First-principles data

RPBE run on Co diffusion along the Σ13 (320)[001] symmetric tilt grain boundary in fcc Cu (remark: the same calculation in r2SCAN missed its lab check) finished: segregation energy from its most stable site in bulk Cu (negative if bound) = 0.06 eV